monoclinic As<sub>2</sub>Se<sub>3</sub>, +1.5% biaxial strain in the (010) plane; r2SCAN+D3(BJ); computed direct band gap 1.795 eV [experimental value: unstrained As2Se3 (phase not stated): smallest direct gap 2.0 eV (single crystal, 300 K, optical absorption)]
GaB2N2P (I-4m2), +2.4% biaxial strain in the (001) plane, other dimensions held; PBEsol+D3; computed direct band gap 0.812 eV
tetragonal Zn<sub>3</sub>S<sub>2</sub>Te (I-4m2); r2SCANh; computed direct band gap 2.188 eV
Cu2InBSe4 (I-4); DFT-HSE06; computed direct band gap 1.770 eV; hole effective mass (harmonic mean over directions) 0.358 mₑ
orthorhombic Pb<sub>2</sub>CdS<sub>3</sub> (Immm), +0.8% biaxial strain in the (001) plane; DFT-HSE06; computed direct band gap 1.768 eV
rhombohedral ScAsO<sub>3</sub> (R3m); DFT-PBEsol; computed direct band gap 4.378 eV
RbLi2SbBr6 (R-3), -0.8% biaxial strain in the (0001) plane; DSH; computed direct band gap 5.019 eV
monoclinic ScLaLi<sub>2</sub>Te<sub>4</sub> (P2/m), on the lattice of Li2LaYTe4; HISS; computed direct band gap 1.903 eV
tetragonal ZnLu<sub>2</sub>BaSe<sub>5</sub> (I4/mcm); r2SCAN+D4+SOC; computed direct band gap 0.994 eV
Pb5STe4 (R3m); DD-r2SCANH; computed direct band gap 1.758 eV
Ba2SrSO6 (Fm-3m), at 1.5 GPa; DFT-PBEsol; computed direct band gap 3.746 eV
monoclinic AlSb<sub>3</sub>S<sub>2</sub>Se<sub>4</sub> (Cm); DFT-r2SCAN; computed direct band gap 1.615 eV